Simulation summary

[r²SCAN] tetragonal Pd15Zn4Bi intermetallic [P4/mmm, #123]: interband ε2 (0.5 eV) = 130, interband ε2 (0.75 eV) = 73, interband ε2 (1 eV) = 38, interband ε2 (1.25 eV) = 28, interband ε2 (1.5 eV) = 24, interband ε2 (2 eV) = 23
[r²SCAN] monoclinic La2RhGe2 (lanthanum rhodium germanide) [C2/m, #12]: interband ε2 (0.5 eV) = 38, interband ε2 (0.75 eV) = 32, interband ε2 (1 eV) = 24, interband ε2 (1.25 eV) = 21, interband ε2 (1.5 eV) = 20, interband ε2 (2 eV) = 16
[r²SCAN] Ru2HfAl [P4/mmm]: interband ε2 (3 eV) = 15, interband ε2 (5 eV) = 15
[r²SCAN] hexagonal HfPdAl intermetallic [P-62c, #190]: interband ε2 (0.5 eV) = 33, interband ε2 (0.75 eV) = 40, interband ε2 (1 eV) = 32, interband ε2 (1.25 eV) = 31, interband ε2 (1.5 eV) = 31, interband ε2 (2 eV) = 26
[r²SCAN] La3Ni3Zn [Cmcm]: interband ε2 (0.5 eV) = 84, interband ε2 (0.75 eV) = 55, interband ε2 (1 eV) = 43, interband ε2 (1.25 eV) = 33, interband ε2 (1.5 eV) = 28, interband ε2 (2 eV) = 21
[r²SCAN] tetragonal Ta2Nb5Sn intermetallic [I4/mmm, #139]: interband ε2 (0.5 eV) = 76, interband ε2 (0.75 eV) = 56, interband ε2 (1 eV) = 51, interband ε2 (1.25 eV) = 48, interband ε2 (1.5 eV) = 40, interband ε2 (2 eV) = 19
[r²SCAN] tetragonal SrAu2Ga2 intermetallic [P4/nmm, #129]: interband ε2 (3 eV) = 5.3, interband ε2 (5 eV) = 6.5
[r²SCAN] monoclinic Sc6As2P3Te [C2/m, #12]: interband ε2 (0.5 eV) = 1.8, interband ε2 (0.75 eV) = 2.0, interband ε2 (1 eV) = 4.3, interband ε2 (1.25 eV) = 8.8, interband ε2 (1.5 eV) = 10, interband ε2 (2 eV) = 12
[r²SCAN] SrCu5 [F-43m]: interband ε2 (3 eV) = 8.5, interband ε2 (5 eV) = 5.2
[r²SCAN] tetragonal Mg4Pd5Ag intermetallic [P4/mmm, #123]: interband ε2 (3 eV) = 7.3, interband ε2 (5 eV) = 4.0
[r²SCAN] orthorhombic BaAg2AuIn intermetallic [Imm2, #44]: interband ε2 (0.5 eV) = 69, interband ε2 (0.75 eV) = 41, interband ε2 (1 eV) = 38, interband ε2 (1.25 eV) = 29, interband ε2 (1.5 eV) = 21, interband ε2 (2 eV) = 9.3
[r²SCAN] rhombohedral Zn3Ga4Al intermetallic [R-3m, #166]: interband ε2 (3 eV) = 6.8, interband ε2 (5 eV) = 1.3
[r²SCAN] triclinic Zr2CoNi intermetallic [P-1, #2]: interband ε2 (3 eV) = 17, interband ε2 (5 eV) = 11
[r²SCAN] PdAg2Au3 [P21/m]: interband ε2 (0.5 eV) = 64, interband ε2 (0.75 eV) = 31, interband ε2 (1 eV) = 18, interband ε2 (1.25 eV) = 11, interband ε2 (1.5 eV) = 10, interband ε2 (2 eV) = 10
[r²SCAN] orthorhombic LaRh3Sb (lanthanum rhodium antimonide) [Imma, #74]: interband ε2 (3 eV) = 14, interband ε2 (5 eV) = 7.9
[r²SCAN] cubic TiCu2Zn intermetallic [F-43m, #216]: interband ε2 (0.5 eV) = 29, interband ε2 (0.75 eV) = 28, interband ε2 (1 eV) = 35, interband ε2 (1.25 eV) = 28, interband ε2 (1.5 eV) = 23, interband ε2 (2 eV) = 14
[r2SCAN+rVV10] orthorhombic Ba3PdP4 (barium palladium phosphide) [Immm, #71]: interband ε2 (3 eV) = 8.6, interband ε2 (5 eV) = 6.9
[r²SCAN] orthorhombic CaMgPt2 intermetallic [Pmmm, #47]: interband ε2 (0.5 eV) = 9.0, interband ε2 (0.75 eV) = 26, interband ε2 (1 eV) = 36, interband ε2 (1.25 eV) = 43, interband ε2 (1.5 eV) = 27, interband ε2 (2 eV) = 14
[r²SCAN] monoclinic Mg8Pt2In intermetallic [C2/m, #12]: interband ε2 (3 eV) = 4.9, interband ε2 (5 eV) = 2.7
[r²SCAN] Y3IrZn3 [C2/m]: interband ε2 (0.5 eV) = 83, interband ε2 (0.75 eV) = 49, interband ε2 (1 eV) = 37, interband ε2 (1.25 eV) = 25, interband ε2 (1.5 eV) = 18, interband ε2 (2 eV) = 14
[r²SCAN] rhombohedral MgCu2Zn2 intermetallic [R-3m, #166]: interband ε2 (3 eV) = 16, interband ε2 (5 eV) = 4.2
[r²SCAN] tetragonal Ba2MgZn3Ga4 intermetallic [P-4m2, #115]: interband ε2 (0.5 eV) = 40, interband ε2 (0.75 eV) = 27, interband ε2 (1 eV) = 27, interband ε2 (1.25 eV) = 21, interband ε2 (1.5 eV) = 17, interband ε2 (2 eV) = 15
[r²SCAN] tetragonal Y2PdPt2 intermetallic [P4/mbm, #127]: interband ε2 (0.5 eV) = 57, interband ε2 (0.75 eV) = 50, interband ε2 (1 eV) = 25, interband ε2 (1.25 eV) = 19, interband ε2 (1.5 eV) = 17, interband ε2 (2 eV) = 16
[r²SCAN] orthorhombic Ti5Rh6Au intermetallic [Immm, #71]: interband ε2 (3 eV) = 28, interband ε2 (5 eV) = 10